Computed values

Ti2CN4 (P-3m1), on the lattice of Hf2CN4 by optB88-vdW → calculated energy gap 0.78 eV
orthorhombic PbGa₂S₂Se₂ (Cccm) by GGA-PBEsol → conduction-band effective mass 0.34 m₀